C5N4 (R3c), +1% biaxial strain in the (11-20) plane
functional: rev-vdW-DF2
remark: doubtful
mean electron effective mass: 2.34 electron masses

O2ClF (Cc)
functional: r²SCAN+D3(BJ)
remark: doubtful
mean electron effective mass: 3.59 electron masses

rhombohedral MgBe₂Zn₂S₅ (#160), (101̄0)-plane biaxial strain: -1%
functional: GGA-PBEsol
mean electron effective mass: 0.43 electron masses

trigonal BiOF (#156)
functional: DFT-LDA
mean electron effective mass: 1.95 electron masses

orthorhombic C₂HCl₅ (#62), P = 2 GPa
functional: r²SCAN+D3(BJ)
mean electron effective mass: 2.13 electron masses

trigonal Lu₃Cu₃SeS₅ (#157), +3% [11̄00]/[112̄0] shear strain
functional: r²SCAN+D4
remark: doubtful
mean electron effective mass: 0.68 electron masses

C6N6S3 (P21)
functional: BEEF-vdW
mean electron effective mass: 1.39 electron masses

orthorhombic CH₄N₂Se (#18), P = 2 GPa
functional: HSE06+D3
mean electron effective mass: 1.10 electron masses

monoclinic C₁₀H₂I₂O₂S₂ (#14), P = 1.5 GPa
functional: HSE06+D3(BJ)
remark: doubtful
mean electron effective mass: 2.15 electron masses

cubic KBaAs (#216)
functional: LAK
mean electron effective mass: 0.26 electron masses

monoclinic Pb₃Hg₂ZnTe₆ (#8)
functional: r²SCAN
mean electron effective mass: 0.40 electron masses

HfO2 (Pbcn)
functional: DFT-LDA
mean electron effective mass: 0.95 electron masses

orthorhombic BaSrHfS₄ (#65), (001)-plane biaxial strain: +0.5%
functional: BLYP
remark: doubtful
mean electron effective mass: 0.26 electron masses

monoclinic Na₆H₄ClF (#12)
functional: GGA-PBEsol
mean electron effective mass: 0.49 electron masses

OsSbP (Pmn21)
functional: r²SCAN
mean electron effective mass: 0.63 electron masses

monoclinic C₁₀H₂₄P₂O₄ (#12), P = 2 GPa
functional: r²SCAN+D3(BJ)
remark: doubtful: the k-points may have missed a band edge, or a crossing of bands
mean electron effective mass: 2.71 electron masses

monoclinic ZnBi₂O₄ (#12)
functional: r²SCAN+rVV10
remark: doubtful: it relaxed to a cell whose proportions differ from the given one's by over 8%
mean electron effective mass: 0.81 electron masses

monoclinic Pb₃ZrTiSnO₉ (#8)
functional: mBJ
remark: doubtful
mean electron effective mass: 2.48 electron masses

Cs2CdS2 (Ibam)
functional: r²SCAN
mean electron effective mass: 0.31 electron masses

cinnabar (HgS) (P3221)
functional: vdW-DF
mean electron effective mass: 0.44 electron masses
experiment: HgS (zinc blende, F-43m): electron mass 0.05 m_e

Hf3S5Te (P31m)
functional: HSE03
mean electron effective mass: 0.57 electron masses

monoclinic CdSbTe₂Cl (#12)
functional: SOGGA
mean electron effective mass: 0.17 electron masses

HgCd4Te5 (Cm), on the lattice of HgZn4Te5
functional: DFT-LDA
mean electron effective mass: 0.06 electron masses

KInP2S7 (C2)
functional: DFT-LDA
mean electron effective mass: 1.02 electron masses